Compound & Symmetry & Theory & Calculated least direct gap [eV] & Calculated band gap with spin-orbit coupling [eV] \\
\hline
LiMgF3 & R3c & HSE06 & 10.13 & 10.12 \\